Compound, System, Method, Result
"fourth transition structure for aqueous-phase cleavage of Si-N in SiF3-NHSiF3 by HF, as a cluster model of silicon nitride", "3 further explicit waters, etchant at 1 mol/L, associative path; at this point: Si-N breaks and H transfer", ωB97M-V/SMD//B3LYP-D4, Wiberg bond order between the central Si and the leaving N 0.04; IAO atomic charge at the Si centre 2.05 e; q_IAO(leaving N) -1.05 e
second intermediate species in Si–N bond rupture through attack of HF2⁻ on Si(OH)3-NH2 (a molecular model of silicon nitride) in aqueous medium, "1 further explicit water, etchant at 1 mol/L, associative path; at this point: adduct", ωB97M-V/SMD//B3LYP-D4, Wiberg bond order between the central Si and the leaving N 0.41; IAO atomic charge at the Si centre 1.90 e; q_IAO(leaving N) -0.77 e; Wiberg bond order of the new Si–F bond 0.49
second TS in the aqueous Si-N bond-breaking reaction between HF and the Si(OH)3-N(CH3)SiH3 cluster model of SiCN, "3 further explicit waters, etchant at 1 mol/L, associative path; at this point: Si-N breaks", ωB97M-V/SMD//B3LYP-D4, Wiberg bond order between the central Si and the leaving N 0.21; IAO atomic charge at the Si centre 1.94 e; q_IAO(leaving N) -0.82 e
the third intermediate in the aqueous cleavage of the Si-N bond of Si(NH2)3-N(CH3)SiH3 (a cluster model of SiCN) by water, "3 further explicit waters, in pure water, associative path; at this point: adduct", ωB97M-V/SMD//B3LYP-D4, Wiberg bond order between the central Si and the leaving N 0.62; q_IAO(leaving N) -1.00 e
third transition state of OH⁻ attack on the silicon nitride model cluster SiF3-NHSiF3 in aqueous solution (Si–N cleavage pathway), "3 further explicit waters, etchant at 1 mol/L, associative path; at this point: Si-N breaks and 2 H transfers", ωB97M-V/SMD//B3LYP-D4, Wiberg bond order between the central Si and the leaving N 0.45; IAO atomic charge at the Si centre 1.91 e; q_IAO(leaving N) -1.15 e
first transition state in the aqueous cleavage of the Si-N bond of SiF2-NH in the ring SiF2NH(SiH2NH) (a cluster model of silicon nitride) by water (helped by H3PO4), "3 further explicit waters, etchant at 1 mol/L, associative path; at this point: Si-O forms", ωB97M-V/SMD//B3LYP-D4, Wiberg bond order between the central Si and the leaving N 0.75; IAO atomic charge at the Si centre 1.90 e; q_IAO(leaving N) -1.21 e; Si-O WBO (bond being formed) 0.19
the third transition state in the aqueous cleavage of the Si-N bond of SiF3-NHSi(CH3)3 (a cluster model of SiCN) by acid hydrolysis with H3O⁺, "3 further explicit waters, etchant at 1 mol/L, associative path; at this point: H transfer", ωB97M-V/SMD//B3LYP-D4, Wiberg bond order between the central Si and the leaving N 0.56; IAO atomic charge at the Si centre 2.02 e; q_IAO(leaving N) -0.95 e
the third intermediate in the aqueous cleavage of the Si-N bond of SiF3-NHSi(CH3)3 (a cluster model of SiCN) by water (helped by H3PO4), "3 further explicit waters, etchant at 1 mol/L, associative path; at this point: adduct", ωB97M-V/SMD//B3LYP-D4, Wiberg bond order between the central Si and the leaving N 0.48; IAO atomic charge at the Si centre 1.93 e; q_IAO(leaving N) -0.92 e
the second transition state in the aqueous cleavage of the Si-N bond of Si(OH)3-NHSi(NH2)3 (a cluster model of silicon nitride) by water, "3 further explicit waters, in pure water, associative path; at this point: H transfer", ωB97M-V/SMD//B3LYP-D4, Wiberg bond order between the central Si and the leaving N 0.46; IAO atomic charge at the Si centre 1.83 e; q_IAO(leaving N) -1.06 e
fourth intermediate in the aqueous cleavage of the Si-N bond of Si(NHSiH3)2(NH2)-NHSiH3 (a cluster model of silicon nitride) by water (helped by NH3), "3 further explicit waters, etchant at 1 mol/L, associative path; at this point: adduct", ωB97M-V/SMD//B3LYP-D4, Wiberg bond order between the central Si and the leaving N 0.39; IAO atomic charge at the Si centre 1.70 e; q_IAO(leaving N) -0.95 e; Wiberg bond order of the new Si–O bond 0.89
first TS of aqueous OH⁻/N(CH3)4⁺-mediated Si-N bond cleavage in the silicon nitride model cluster Si(NHSiH3)(NH2)2-NH2, "3 further explicit waters, etchant at 1 mol/L, its parts already together, associative path; at this point: Si-O forms", ωB97M-V/SMD//B3LYP-D4, Wiberg bond order between the central Si and the leaving N 0.81; IAO atomic charge at the Si centre 1.71 e; q_IAO(leaving N) -1.03 e; Si-O WBO (bond being formed) 0.14
first transition state in the aqueous cleavage of the Si-N bond of Si(OSiH3)2(NH2)-NHSiH3 (a cluster model of silicon oxynitride) by HF with HCl, "3 further explicit waters, etchant at 1 mol/L, its parts already together, associative path; at this point: Si-F forms and H transfer", ωB97M-V/SMD//B3LYP-D4, Wiberg bond order between the central Si and the leaving N 0.84; IAO atomic charge at the Si centre 1.86 e; q_IAO(leaving N) -1.18 e; Si-F WBO (bond being formed) 0.14